crystal; space group; method; remark; energy relative to the composition-weighted average of Bi₅SbTe₉ and Bi₅SbS₉ in their Cm forms [meV/atom]
Bi₅SbTe₄S₅; Cm; DFT-LDA; doubtful: it includes the strain energy of another functional's geometry; 22.96
Bi₅SbTe₂S₇; Cm; r²SCAN+D4; doubtful: it includes the strain energy of another functional's geometry; -7.417